Calculated properties

At the r2SCAN meta-GGA level, a (201) slab of MnCo2Ga4 (No. 123) shows a γ_surf of 1.6 J/m^2.
According to r2SCAN meta-GGA, CuZn2AlSe4 (No. 121) has a computed E_g of 1.5 eV.
At the a fit to the RPA's screening (on r2SCAN's bands) level, stannite Cu2ZnSiTe4 (No. 121) shows an inverse screening length of 1.19 Å⁻¹.
At the r2SCAN meta-GGA level, MgCo2O4 (No. 227) shows a density ρ of 5.19 g/cm³, a decomposition energy ΔE_d (compound minus competing phases) of -32 meV per atom and a cohesive energy E_c of 5.06 eV/atom.
At the r2SCAN meta-GGA level, the (221) surface of Co3Pt (Pm-3m) shows a workfunction of 4.8 eV.
According to r2SCAN meta-GGA, a (110) slab of Fe3Ge (No. 221) has a workfunction of 4.0 eV.
According to r2SCAN meta-GGA, a (11-20) slab of CaPt2B (No. 180) has a workfunction of 3.9 eV.
At the r2SCAN meta-GGA level, TaMoCo6 (P-6m2) shows a formation energy per atom of 0.0 eV/atom.
At the r2SCAN meta-GGA level, a (011) slab of Hf3Cr2Ga6 (No. 59) shows a workfunction of 4.3 eV.
According to r2SCAN meta-GGA, LaPd2Al2 (No. 129) has a formation energy per atom of -0.9 eV/atom.
According to r2SCAN meta-GGA, La3MnFeS7 (No. 173) has a density ρ of 4.55 g/cm³, a decomposition energy ΔE_d (compound minus competing phases) of -12 meV per atom and a cohesive energy E_c of 5.25 eV/atom.
At the r2SCAN+DMFT at 600 K, paramagnetic level, Mg3NiO4 (No. 166) (double counting: following, bands: r2scan, kelvin: 600) shows a max. long-lived local moment m_z (DMFT, PM phase) of 1.89 Bohr magnetons and a maximum root-mean-square z component of the instantaneous local moment in DMFT of 1.92 Bohr magnetons.
According to r2SCAN+U, a (101) slab of Gd2NiO4 (No. 139) has a γ_surf of 0.8 J/m^2.
According to r2SCAN meta-GGA, a (310) slab of La8Ge5Te (No. 82) has a γ_surf of 0.9 J/m^2.
According to r2SCAN+rVV10, a (103) slab of Hg2GeSe4 (No. 82) has a γ_surf of 0.5 J/m^2.
According to r2SCAN meta-GGA, TiPd2Al3 (No. 164) has a rigidity modulus of 35 GPa and an elastic modulus of 96 GPa.
At the r2SCAN meta-GGA level, Ti3Mn (No. 225) shows a density ρ of 4.99 g/cm³, a decomposition energy ΔE_d (compound minus competing phases) of -2 meV per atom, a cohesive energy E_c of 4.38 eV/atom and a DOS at E_F of 0.93 per eV per atom.
At the the RPA on the volume (on r2SCAN's orbitals) level, ThNbC2 (No. 166) shows a V_RPA of 14.58 Å^3/atom.
At the PBEsol+DMFT at 600 K with a fixed double counting level, HoFeAl5 (No. 123) (remark: 4f levels left out; 4f moments left out) shows a magnetic-ion contribution to the states at the poorer edge of the DMFT gap (0 if there is no gap or a wide band sets it) of 0.00 % and an average long-lived magnetic moment of the Fe atoms from DMFT of 0.31 Bohr magnetons.
At the derived from diffusion Monte Carlo on cohesion (with LDA's fixed nodes) and from the RPA on formation and cohesion (on r2SCAN's orbitals) level, NaAlS2 (No. 122) shows a cohesive-energy deficit in the random-phase approximation (RPA) of 0.17 eV/atom.
At the HSE06 hybrid DFT level, CuMn2Ti3(PO4)6 (No. 1) (remark: the magnetic order is undecided) shows a maximum on-site magnetic moment of 4.34 Bohr magnetons and a net magnetization of 0.24 T.
According to r2SCAN meta-GGA, a (10-1) slab of Tb2W2C3 (No. 12) has a workfunction of 4.2 eV.
According to r2SCAN meta-GGA, AsTe (No. 225) has a mean atomic volume of 26 Å^3/atom.
At the r2SCAN meta-GGA level, Ba2CoH6 (No. 225) shows a maximum on-site magnetic moment of 0.47 Bohr magnetons, a net magnetization of 0.00 T, a spin polarization ratio at the Fermi energy (absolute value) of 0.00 % and an energy advantage of parallel spin alignment over the best alternative arrangement of -26 meV per magnetic atom.